Calculated properties

Within r2SCAN+rVV10, MeOH adsorbed on AlN(0001), with NH2 on three in four of the top Al atoms and NH3 on the rest (molecular adsorbate, areal density 1.00 nm⁻²) (remark: the slab has an unscreened polarization field) is found to have a net Bader charge on the adsorbate of -0.05 e and a vacuum level shift on adsorption of 0.29 eV.
Within DFT (r2SCAN), interstitial As in rutile MgF2 (space group P42/mnm) is found to have a Bader charge of the As atom (defect charge +5) of 3.28 e, a Bader charge of the As atom (defect charge +3) of 2.10 e, a Bader charge of the As atom (defect charge +2) of 1.43 e, a Bader charge of the As atom (defect charge +1) of 0.71 e, a Bader charge of the As atom (defect charge 0) of 0.00 e and a Bader charge of the As atom (defect charge -1) of -0.74 e.